First-principles data

* hexagonal BaMnO₃ (barium manganese trioxide) [P-6m2], (10-13) facet: r2SCAN surface energy 1.2 J/m2
* rhombohedral Ag₃K₃P₂(0001) surface [R-3m]: r²SCAN+rVV10 (remark: may be polar) surface energy 0.6 J/m2
* rhombohedral FeSiP₃O₁₁(10-14) surface [R-3c]: r²SCAN+U (remark: perhaps lowered by a distortion) surface energy 1.1 J/m2
* monoclinic Y₄SbO₄I(100) surface [C2/m]: r2SCAN surface energy 0.6 J/m2
* Rb2K3Ag4TbCu4F32 [P4], (101) surface: r2SCAN (remark: perhaps lowered by a distortion) surface energy 0.3 J/m2
* monoclinic W₃Se₆S₄(100) surface [C2]: r²SCAN+rVV10 surface energy 1.4 J/m2
* hexagonal HfN (hafnium(III) nitride) [P6₃/mmc], (10-11) facet: r2SCAN surface energy 2.1 J/m2
* tetragonal Re₂IrRhCu₂S₈(100) surface [I-4]: r2SCAN (remark: may be polar) surface energy 0.9 J/m2